formula, symmetry, theory, DOS at EF [per eV per atom]
tetragonal Nb5Mn4P4, "I4/m, #87", r2SCAN, 0.53
tetragonal Ni2RhAu, "P4/mmm, #123", r2SCAN, 0.78
Mg12In3Al, P4/mmm, r2SCAN, 0.37
monoclinic CoNi2, "C2/m, #12", r2SCAN, 0.97
CaAuP, P63/mmc, r2SCAN, 0.053
monoclinic BaRhBi, "C2/m, #12", r²SCAN+rVV10, 0.38
monoclinic RhTi2Se4, "C2/m, #12", r2SCAN, 0.53
hexagonal Sc3CrAl3Ge2, "P-62m, #189", r2SCAN, 0.28
rhombohedral Pd2AgSi4, "R-3m, #166", r2SCAN, 0.33
Sc4AgAu2Ga, R-3m, r2SCAN, 0.61
monoclinic LaIr3P2, "C2/m, #12", r2SCAN, 0.22
Ho2Mo2C3, C2/m, r2SCAN, 0.22
YRhGa, Pnma, r2SCAN, 0.57
Ca3MnGa3Ge2, P-62m, r2SCAN, 0.32
hexagonal Ba2Au3In6, "P-62m, #189", r2SCAN, 0.45
monoclinic La2FeCo3, "Cm, #8", r2SCAN, 0.61
monoclinic La6Ag3N, "P21/c, #14", r2SCAN, 0.86
tetragonal Zr2Pt9Zn, "P4/mmm, #123", r2SCAN, 0.55
tetragonal WCo3, "I4/mmm, #139", r2SCAN, 0.53
CaScGa, P4/nmm, r2SCAN, 0.14
rhombohedral Th3Pd4, "R-3, #148", r2SCAN, 0.69
Sr2PtIn, Amm2, r2SCAN, 0.63
monoclinic Ba6As2NSe, "P21/c, #14", r²SCAN+rVV10, 0.26
monoclinic Y5Se5S2, "C2/m, #12", r²SCAN+rVV10, 0.13
tetragonal Cu2MgGaS4, "I-42m, #121", r2SCAN, 0.62
hexagonal La5AgPb3, "P63/mcm, #193", r2SCAN, 0.49
tetragonal Sn4As3P, "P4/mmm, #123", r2SCAN, 0.34
hexagonal Ti2TaGaC2, "P63/mmc, #194", r2SCAN, 0.35
tetragonal Li6Eu2P5, "I4/mmm, #139", r2SCAN, 0.28
tetragonal La2Pd4Al3Si, "P-4m2, #115", r2SCAN, 0.64
orthorhombic Mg6Pd2Sn, "Immm, #71", r2SCAN, 0.37
Ba6BiTe2I3, C2/m, r²SCAN+rVV10, 0.38